First-principles data

We ran r2SCAN on Al3In2P3Sb2 (space group Imm2) and found that its mean atomic volume is 26 Å³ per atom.

We ran HSE12 on Y2S2Te (space group Immm) and found that its mean atomic volume is 30 Å³ per atom.

We ran r2SCAN on intermetallic Ba4Sr4Ca5 (space group I4/m) and found that its mean atomic volume is 54 Å³ per atom.

We ran MACE-MPA-0 (machine-learned potential) on zirconium indium antimonide (ZrInSb2) (space group Amm2) and found that its mean atomic volume is 25 Å³ per atom.